[r2SCAN] Dy12Re5C15 (space group P-62m): E_form = -0.53 eV/atom
[r2SCAN] Ca2Au6Sn (space group P-3m1): imaginary dielectric function ε2 (interband only) at 0.5 eV = 50, imaginary dielectric function ε2 (interband only) at 0.75 eV = 58, imaginary dielectric function ε2 (interband only) at 1 eV = 48, imaginary dielectric function ε2 (interband only) at 1.25 eV = 40, imaginary dielectric function ε2 (interband only) at 1.5 eV = 29, imaginary dielectric function ε2 (interband only) at 2 eV = 16
[r2SCAN] NbSc₅ (space group Cmmm): 3d-projected electron count per Sc site in the occupied bands = 1.8, centre of gravity of the occupied Sc 3d states with respect to the Fermi energy = -1.05 eV, 4d-projected electron count per Nb site in the occupied bands = 4.6, centre of gravity of the occupied Nb 4d states with respect to the Fermi energy = -1.15 eV
[r2SCAN] Y2Ir7 (space group R-3m): DOS at the Fermi level (SOC included) = 0.87 per eV per atom, cohesive energy Ec including the spin-orbit interaction = 6.43 eV/atom
[r2SCAN shifted to the HSE06 gap] FeTeS (space group Pmn2₁): calculated energy difference ΔE (absorption onset minus band gap) = 0.21 eV, photon energy at which the direct absorption coefficient reaches 10 μm⁻¹ = 1.91 eV, coefficient of direct absorption for 589 nm light = 26 per μm, ideal PCE at 0.5 μm absorber thickness (direct transitions only) = 25.9 %
[r2SCAN+rVV10] CuRb₂CsO₂ (space group Pnnm): Cu–O nearest-neighbor distance = 1.79 angstrom, Rb–O nearest-neighbor distance = 2.72 angstrom, Cs–O nearest-neighbor distance = 3.31 angstrom
[HSE06] SrCaMn2O6 (space group Pmc21): highest Mn on-site moment magnitude within atom-centered spheres = 2.54 μ_B
[r2SCAN] Pu₂CrK₃S₆ (space group C2/m): VB effective density of states at room temperature = 6.3e+19 per cm³, separation of the two highest valence bands in the VBM spin channel = 0.03 eV, absolute energy difference between the majority- and minority-spin VBMs = 1.64 eV
[r2SCAN] RhNi₃Ca₂Sb₄ (space group P-4m2): mean Bader charge on calcium atoms = 1.43 e, mean Bader charge on nickel atoms = -0.39 e, mean Bader charge on rhodium atoms = -0.77 e, mean Bader charge on antimony atoms = -0.23 e
[r2SCAN] In₂IrLa₈ (space group C2/m), 193Ir Mössbauer spectrum: Ir isomer shift δ (vs. Ir metal) = 2.53 mm/s
[r2SCAN] PtPd₂RhGe₂ (space group Pmc2₁): volume = 14.9 A^3/atom
[r2SCAN] Ti2Rh3 (space group I4/mmm): volume = 14.7 A^3/atom
[r2SCAN+rVV10] Tl3PaU2Te6 (space group C2/m): Bader volume averaged over Tl sites = 31.7 Å^3, Bader volume averaged over Pa sites = 24.3 Å^3, Bader volume averaged over U sites = 24.7 Å^3, Bader volume averaged over Te sites = 41.3 Å^3
[r2SCAN] AlTc₂Pa (space group P4/mmm): spectral position of the reflectivity minimum = 610 nm, R_min at the reflectivity dip = 51 %
[r2SCAN+rVV10] C₄H₄AgF₄N₂NbO (space group Cmce) (remark: elastically unstable): stiffness coefficient c44 = 10.6 GPa, stiffness coefficient c55 = 5.0 GPa, stiffness coefficient c66 = -1.1 GPa
[r2SCAN] TiYGe (space group P4/nmm): σ_abs/V for a small spherical nanoparticle in water at λ = 400–700 nm = 14 μm²/μm³, σ_abs/V for a small spherical nanoparticle in water at λ = 700–1350 nm = 5.4 μm²/μm³
[r2SCAN] Ti₃CSbN (space group P-3m1): principal EFG component Vzz at the C site = 0.38 ×10²¹ V/m², C-site field-gradient asymmetry parameter = 0.00, principal EFG component Vzz at the Sb site = -24.1 ×10²¹ V/m², Sb-site field-gradient asymmetry parameter = 0.00, magnitude of e²qQ/h at the Sb site = 317 MHz, frequency of the uppermost Sb NQR line = 95.0 MHz
[r2SCAN+rVV10] Sr5CaSb4 (space group C2/m): 5s-projected electron count per Sb site in the occupied bands = 1.8, mean energy of the filled antimony 5s states measured from the valence band edge = -8.96 eV, 5p-projected electron count per Sb site in the occupied bands = 4.9, mean energy of the filled antimony 5p states measured from the valence band edge = -2.11 eV
[r2SCAN] Co₃V (space group P6₃/mmc): V 3d partial density of states at the Fermi level per eV per V atom = 0.29, Co 3d partial density of states at the Fermi level per eV per Co atom = 0.82
[r2SCAN] Zn₄CuCa₅ (space group P4/mmm): real dielectric function ε1(633 nm) = -3.3, optical dielectric constant (imaginary part, 633 nm) = 5.6
[r2SCAN+rVV10 shifted to the HSE06 gap] CsNpTeSe (space group R3m): calculated energy difference ΔE (absorption onset minus band gap) = 0.10 eV, photon energy at which the direct absorption coefficient reaches 10 μm⁻¹ = 2.37 eV, ideal PCE at 0.5 μm absorber thickness (direct transitions only) = 24.7 %
[r2SCAN+rVV10] ScBaTe₃ (space group Pnma): E_form = -1.51 eV/atom
[r2SCAN] Al₁₂Mg₁₆Y (space group I-43m): Drude plasma energy ħΩ_p = 3.96 eV, vF,rms = 5.65 ×10⁵ m/s, ρ0λ product = 20.1 ×10⁻¹⁶ Ω m²
[r2SCAN] NaCu3O2 (space group Ibam): electron m* (∥ c) = 0.88 mₑ, b-axis electron effective mass = 1.9 mₑ, effective electron mass in the a direction = 1.9 mₑ